First-principles data

VNi5 [Cmmm] | MACE-MPA-0 (machine-learned potential) | ΔHf -0.18 eV/atom
tetragonal CrPt5 [#123] | GGA-PBEsol | ΔHf -0.12 eV/atom
tetragonal HfTiSi [#139] | WC (remark: doubtful: it includes the strain energy of another functional's geometry) | ΔHf -0.76 eV/atom
Hf2RhAl3 [R-3m] | r2SCAN meta-GGA | ΔHf -0.75 eV/atom
orthorhombic TaCo5 [#65] | optB88-vdW (remark: doubtful: it includes the strain energy of another functional's geometry) | ΔHf -0.11 eV/atom
trigonal ordered AlAs0.5Sb0.5 [#156] | PET-OMAD-S (machine-learned potential) | ΔHf -0.24 eV/atom
Tl3VSe2S2 [Fmm2] | r2SCAN meta-GGA | ΔHf -0.71 eV/atom
cubic CaHgNi4 [#216] | DFT-LDA (remark: doubtful: it includes the strain energy of another functional's geometry) | ΔHf -0.15 eV/atom
trigonal NaPtO6I [#149] | MACE-MPA-0 (machine-learned potential) | ΔHf -0.87 eV/atom
cubic ZnCdGa4O8 [#216] | r2SCAN meta-GGA | ΔHf -1.95 eV/atom
monoclinic Ag4Sn [#12] | TM (remark: doubtful: it includes the strain energy of another functional's geometry) | ΔHf -0.06 eV/atom
tetragonal ScAgOSe [#129] | HSE06 hybrid DFT | ΔHf -1.92 eV/atom
rhombohedral ZnSnS3 [#148] | GGA-PBEsol | ΔHf -0.50 eV/atom
monoclinic Sr2SnI6 [#12] | HSE06+D3(BJ) | ΔHf -1.77 eV/atom
rhombohedral RbPt2Se3 [#166] | DFT-LDA | ΔHf -0.63 eV/atom
rhombohedral ScInS2 [#166] | r2SCAN meta-GGA | ΔHf -1.51 eV/atom
monoclinic GaBi3SeTe5 [#6] | HSE06 hybrid DFT (remark: doubtful: it includes the strain energy of another functional's geometry) | ΔHf -0.27 eV/atom
orthorhombic NaLi2Se9 [#44] | MS1 (remark: doubtful: it includes the strain energy of another functional's geometry) | ΔHf -0.39 eV/atom
monoclinic Al3BN2P2 [#8] | optB88-vdW (remark: doubtful: it includes the strain energy of another functional's geometry) | ΔHf -0.85 eV/atom
trigonal Ta2ZrSi3C6 [#156] | optB86b-vdW | ΔHf 0.00 eV/atom
tetragonal MgTiIrPt [#119] | MACE-MPA-0 (machine-learned potential) | ΔHf -0.81 eV/atom
rhombohedral TiZrSnSe6 [#146] | r²SCAN+rVV10 | ΔHf -1.04 eV/atom
monoclinic Hf4AsPTe4 [#12] | PET-OMAD-S (machine-learned potential) (remark: doubtful: it includes the strain energy of another functional's geometry) | ΔHf -1.01 eV/atom
hexagonal Ir3Zn [#187] | MACE-MPA-0 (machine-learned potential) | ΔHf -0.03 eV/atom
monoclinic LuScSe2O6F2 [#6] | r2SCAN meta-GGA | ΔHf -2.50 eV/atom
tetragonal Sn4S5 [#87] | r2SCAN meta-GGA | ΔHf -0.40 eV/atom
trigonal CsRbWF6 [#156] | HSE06 hybrid DFT | ΔHf -2.65 eV/atom
orthorhombic ordered Zr2Sn0.5Ge0.5 [#74] | r²SCAN+D3(BJ)-ATM+SOC | ΔHf -0.63 eV/atom
trigonal InPbS3 [#162] | SevenNet-l3i5 (machine-learned potential) (remark: doubtful: it includes the strain energy of another functional's geometry) | ΔHf -0.23 eV/atom
monoclinic BaSr3Ca4Sn4 [#6] | r2SCAN meta-GGA | ΔHf -0.81 eV/atom
triclinic YScHf2Ag2 [#2] | MS-PBEl (remark: doubtful: it includes the strain energy of another functional's geometry) | ΔHf -0.16 eV/atom
rhombohedral InAl5N4P2 [#146] | TM | ΔHf -0.73 eV/atom